compound & space group & system & theory & maximum first-shell Ru–neighbour separation r_max [Å] & mean transverse strain ε_trans [%] \\
\hline
orthorhombic Ta5Ru & Cmmm, No. 65 & ε_[100] = +4.5%, uniaxial & r²SCAN & 2.906 & -1.283 \\